{"compound": "methyl-terminated amorphous SiO2 with residual OH (2.8 Si-CH3 and 1.4 OH per nm²), a model of SiOCH", "system": "reaction O-H* + SiMe2(NMe2)2 → O-SiMe2(NMe2)* + HNMe2 (SiMe2(NMe2)2 = bis(dimethylamino)dimethylsilane), 1.45 nm² cell, gas at 10 Pa", "method": "transition-state theory on HSE06-D3(BJ)//r2SCAN+rVV10", "remark": "r2SCAN+rVV10 missed its lab check on sticking probabilities; one patch of a glass that a learned potential made; the slab may have a lower form", "Arrhenius activation energy for reaction from the adsorbed state (250 °C) [eV]": 0.68, "log10 of the forward rate constant from the adsorbed state (s⁻¹) at 250 °C": 4.5, "log10(k_rev/s⁻¹) at 250 °C": -1.8, "log10 of the reaction probability per surface collision at 250 °C": -5.5}